Simulation summary

hybrid DFT (HSE06) run on monoclinic MoS3 in P2_1/m finished: theoretical lowest direct bandgap = 1.22 eV
DFT (r2SCAN) run on tetragonal Lu5Pt2Sn in I4/mcm finished: atomic volume = 23.9 A^3/atom